Computed values

r2SCAN run on NbAuSn₂ intermetallic [Amm2, no. 38] finished: volumetric mass density = 10.30 g/cm³, E_hull (compound itself excluded from the hull) = 79 meV atom⁻¹, cohesive energy (E_coh) = 4.17 eV/atom, DOS at E_F = 0.63 per eV per atom
r2SCAN run on Sc4BBi2 [P-3m1] finished: volumetric mass density = 6.29 g/cm³, cohesive energy (E_coh) = 4.50 eV/atom, DOS at E_F = 0.52 per eV per atom
r2SCAN run on Sc₂Au₄ZnAl intermetallic [P3̄m1, no. 164] finished: volumetric mass density = 11.05 g/cm³, E_hull (compound itself excluded from the hull) = 3 meV atom⁻¹, cohesive energy (E_coh) = 4.07 eV/atom, DOS at E_F = 0.26 per eV per atom
r2SCAN+rVV10 run on ScHfMnCo3 [R3m] finished: volumetric mass density = 9.06 g/cm³, E_hull (compound itself excluded from the hull) = 57 meV atom⁻¹, cohesive energy (E_coh) = 5.17 eV/atom, DOS at E_F = 0.75 per eV per atom
r2SCAN+rVV10 run on FeSnAs [Fmmm] finished: volumetric mass density = 7.84 g/cm³, E_hull (compound itself excluded from the hull) = 242 meV atom⁻¹, cohesive energy (E_coh) = 3.66 eV/atom, DOS at E_F = 0.22 per eV per atom
r2SCAN+rVV10 run on hafnium tin oxide HfSn₃O₅ [Pcca, no. 54] finished: volumetric mass density = 7.52 g/cm³, E_hull (compound itself excluded from the hull) = 72 meV atom⁻¹, cohesive energy (E_coh) = 5.67 eV/atom
r2SCAN run on strontium gallium oxide SrGaO [R3̄m, no. 166] finished: volumetric mass density = 5.00 g/cm³, E_hull (compound itself excluded from the hull) = 73 meV atom⁻¹, cohesive energy (E_coh) = 4.42 eV/atom, DOS at E_F = 0.09 per eV per atom
r2SCAN+D4 run on Ge₃Sb₄ [P4̄3m, no. 215] finished: volumetric mass density = 5.74 g/cm³, E_hull (compound itself excluded from the hull) = 123 meV atom⁻¹, DOS at E_F = 0.10 per eV per atom